| formula | space group | method | remark | mixing energy relative to Pb₅Sn₃S₈ and Cd₅Sn₃S₈ in the Pmm2 structure [meV/atom] |
|---|---|---|---|---|
| Cd₄PbSn₃S₈ | Pmm2 | SCAN+rVV10 | doubtful: it includes the strain energy of another functional's geometry | 4.984 |
| Cd₃Pb₂Sn₃S₈ | Pmm2 | DFT (LDA) | doubtful: it includes the strain energy of another functional's geometry | 30.34 |